rev-vdW-DF2 predicts that the band of the symmetric C-H stretch of CH2 bonded to C and N (one mode per cell) at the reacting site after the step Si-H* + Hf(NEtMe)4 → Si-Hf(NEtMe)3* + HNEtMe on Si(100)-(2×1)-H phase with all dimers doubly occupied as H–Si–Si–H (1.2 nm² surface cell) (remark: the product may have lower forms) has a harmonic wavenumber of 2820 cm-1. r2SCAN+rVV10 gives a loss peak (mostly the O-H stretch of weakly hydrogen-bonded OH bonded to Si) in the infrared difference spectrum (after less before, reacting groups only, field normal to the surface, 20 cm-1 line width) of the step O-HfCl3* + H2O → O-HfCl2(OH)* + HCl (earlier: HfCl4 binds at O-H and loses Cl as HCl) on (101) surface of α-cristobalite SiO2 with 4.9 Q³ silanols/nm² (1.6 nm² surface cell) (remark: such values missed their lab check in r2SCAN+rVV10; the product may have lower forms) a harmonic wavenumber of 3776 cm-1.